DFT results

Task: estimate the PBEsol result for L12 TaIr3 [Pm-3m].
Answer: electronic DOS in a window of about ±0.4 eV centered on the Fermi energy 0.412 states/eV per atom

Task: estimate the PBEsol+SOC result for a (111)-cut slab of PdCd3 (~7 Å thick, outermost Cd replaced by Hg) (remark: doubtful).
Answer: electronic DOS in a window of about ±0.2 eV centered on the Fermi energy 0.382 states/eV per atom

Q: What does PBEsol give for Ta8B3C [P422]?
A: The electronic DOS in a window of about ±0.4 eV centered on the Fermi energy is 0.449 states/eV per atom, the GH is 176.9 GPa, the polycrystalline Young's modulus (Hill) is 435.8 GPa, the largest normal-mode wavenumber at the simulation cell's Brillouin-zone center is 579.0 cm-1, the ν (Hill average) is 0.232 and the longitudinal sound speed in the polycrystalline material is 5.690 km/s.

Q: What does PBEsol give for Rh3Te2 [Cmcm]?
A: The electronic DOS in a window of about ±0.4 eV centered on the Fermi energy is 0.636 states/eV per atom.